Task: estimate the r2SCAN+rVV10 result for adsorbed HfCl<sub>4</sub> on bare Ta(110) (coverage 0.81 per nm², intact) (remark: this method missed its lab check; partly dissociated, with a bond stretched by over 18%).
Answer: electronic adsorption energy ΔE<sub>ads</sub>, exothermic negative -3.45 eV

Task: estimate the TASK on r2SCAN geometries result for P-4m2 Si<sub>3</sub>Ge with 7.5×10²⁰ Te atoms/cm³ occupying 2.08% of the Si positions (ordered alloy, periodic array of neutral dopants, site beside 2 Si and 2 Ge, at the undoped r2SCAN lattice, site symmetry mm2, no spin-orbit coupling) (remark: not checked against measurements; another form is close in energy, and other methods may prefer it).
Answer: rms electron–defect scattering matrix element of the dopant multiplied by supercell volume Ω, for q = 0.57 Å⁻¹ at 0.21 eV from the conduction band edge 31 eV Å³

Task: estimate the transition-state theory on rev-vdW-DF2//r2SCAN+rVV10 result for the reaction Ru(chd)(CO)3 → C9H7O3Ru* + H* (by C-H scission, on the surface's metal atoms; Ru(chd)(CO)3 = tricarbonyl(1,3-cyclohexadiene)ruthenium) at a full inhibitor layer of acetic acid (bound by AcOH → C2H3O2* + ½ H2; 5.6 per nm²) on bare TiN(100) (1.78 nm² cell, gas at 10 Pa) (remark: not checked against measurements; from a constrained structure, not a true saddle; its electronic state is in doubt; the final products' energy is unknown; with estimated vibrations).
Answer: log10 of the net rate per site in s⁻¹ at 150 °C, for this reaction in the absence of competing ones -45.7, log10 of the net rate per site in s⁻¹ at 250 °C, for this reaction in the absence of competing ones -37.4 and log10 of the net rate per site in s⁻¹ at 350 °C, for this reaction in the absence of competing ones -31.6

Task: estimate the PBE0-D3(BJ)/SMD//B3LYP-D4 result for Si-Si bond oxidation by peracetic acid in water (Si cluster model SiH(SiH<sub>3</sub>)F-SiH<sub>3</sub>) (3 further explicit waters, etchant at 1 mol/L, multistep oxidation) (remark: this method missed its lab check; the change with temperature is unreliable).
Answer: log10(k<sub>Eyring</sub>/s⁻¹) per bond at 80 °C with 1 mol/L etchant 1.9

Q: What does HSE06 give for the Σ99 (771)[1-10] symmetric tilt grain boundary in diamond-cubic Si (remark: not checked against measurements; a lower structure may exist; may depend on the cell's size)?
A: The interfacial work of separation is 3.02 J/m2.

Task: estimate the PBEsol result for Al on Zn's site in ZnInGaO4 (R3m) (ordered model, charge +1) (remark: its small supercell probably lowers the symmetry).
Answer: shortest Al–O distance around Al (×3) 1.83 Å, k<sub>stretch</sub>(Al–O) for the 3 nearest O atoms 9.3 eV/Å², Al–O distance (4th nearest O atom) 1.84 Å, spring constant along the line from aluminum to the 4th closest oxygen atom 7.8 eV/Å², Al–O distance (5th nearest O atom) 2.40 Å and spring constant along the line from aluminum to the 5th closest oxygen atom -2.5 eV/Å²

Task: estimate the PBE0-D3(BJ)//ωB97X-D3(BJ) result for the gas-phase ion-pair formation e⁻ + SnMe2I2 → SnMe2I⁺ + I⁻ + e⁻ (remark: not checked against measurements).
Answer: reaction threshold energy from thermochemistry at 0 K 6.64 eV

Task: estimate the r2SCAN+rVV10 result for thiophene adsorbed on hydroxylated anatase TiO2(001), with 4.7 terminal OH per nm² (coverage 0.78 per nm², intact) (remark: the real surface's reconstruction is left out).
Answer: O-H(surf)···S hydrogen bond length (shortest, H···S) 2.41 Å

Q: What does r2SCAN+rVV10 on rev-vdW-DF2 geometries give for an ordered monolayer of the sulfonic acid C12H26O3S (R-SO3H → RSO3* + ½ H2, R = dodecyl) on bare Ru(0001) surface (3.17 molecules per nm², 1 per cell) (remark: not checked against measurements)?
A: The energy of reaction per attached molecule starting from the unfunctionalised substrate and the gas (negative if downhill) is -2.95 eV and the WF of the uncoated surface is 5.17 eV.

Task: estimate the RPBE//rev-vdW-DF2 result for the reaction (EtCp)* → cyclo[C(CHCH3)CHCHCHCH]* + H* on Ni-terminated δ-Ni2Si(100) (axes b < a < c).
Answer: E<sub>TS</sub> − E<sub>IS</sub>, with the adsorbed reactant as initial state 0.76 eV

Q: What does PBE0-D3(BJ)/SMD//B3LYP-D4 give for the reaction of H<sub>3</sub>PO<sub>4</sub> with Ge(OH)F<sub>2</sub>–OGe(OH)<sub>3</sub> (model compound for GeO<sub>2</sub>) that cleaves the Ge–O linkage in aqueous solution (3 further explicit waters, etchant at 1 mol/L, associative path) (remark: this method missed its lab check)?
A: The ΔG‡(25 °C, largest rise from reactants or any earlier minimum, incl. off-path) is 30.7 kJ/mol and the log10(k<sub>Eyring</sub>/s⁻¹) per bond at 25 °C with 1 mol/L etchant is 7.4.

Q: What does HSE06 (partly with r2SCAN force constants) + T-matrix and Boltzmann transport give for an As-for-Ga substitution in gallium phosphide (charge +2, no free-carrier scattering, 1e20 defects/cm³) (remark: the same calculation in r2SCAN missed its lab check on dopants that give free carriers)?
A: The mean phonon-defect scattering rate at 0.5 THz (mass perturbation only) is 5e-05 ns⁻¹, the mean phonon-defect scattering rate at 1 THz (mass perturbation only) is 0.00091 ns⁻¹, the mean phonon-defect scattering rate at 1.5 THz (mass perturbation only) is 0.0059 ns⁻¹, the mean phonon-defect scattering rate at 2 THz (mass perturbation only) is 0.029 ns⁻¹ and the mean phonon-defect scattering rate at 3 THz (mass perturbation only) is 0.52 ns⁻¹.

Q: What does RPBE-D3//r2SCAN+rVV10 give for PH<sub>3</sub> on amorphous SiO<sub>2</sub> with 4.1 Si-CH<sub>3</sub> groups/nm² (coverage 0.69 per nm², intact) (remark: not checked against measurements; one small patch, and a learned potential made the glass)?
A: The electronic adsorption energy ΔE<sub>ads</sub>, exothermic negative is -0.32 eV.

Q: What does ωB97X-D3(BJ) give for the gas-phase protolysis Rh(cod)Cp + HI → Rh(cod)I + CpH (cod: 1,5-cyclooctadiene)?
A: The entropy change of the reaction at 298 K and 1 bar is 39.5 J/(mol K) and the ΔZPVE from reactants to products is 9.9 kJ/mol.

Q: What does r2SCAN ΔSCF on r2SCAN+rVV10 geometries give for a Cl atom (in BCl2; bonded to B, and to Mo of the surface) of reacted BCl3 (split into BCl2 (on Mo and O) and Cl (on Mo)) on Mo(110) slab with a p(2×1) array of O adatoms in threefold-coordinated hollows (½ monolayer) (coverage 0.89 per nm²) (remark: its lab check passed, but had no case like this; other products may be lower)?
A: The Cl 2p3/2 core-level binding energy (CLBE, Fermi-level reference, aligned to one measured peak) is 200.24 eV.

Q: What does detailed balance with unit sticking on optB88-vdW//rev-vdW-DF2 give for SiH3OC(CH3)(CHC(CH3)(O)) adsorbed on Ni(111) (remark: the same calculation in rev-vdW-DF2 missed its lab check on binding energies; a lower, chelated state may have been missed; some starts fell apart, so it may be short-lived)?
A: The common logarithm of the desorption rate coefficient k<sub>des</sub> in s⁻¹ at 200 °C is 7.8, the common logarithm of the desorption rate coefficient k<sub>des</sub> in s⁻¹ at 300 °C is 9.4 and the common logarithm of the desorption rate coefficient k<sub>des</sub> in s⁻¹ at 400 °C is 10.5.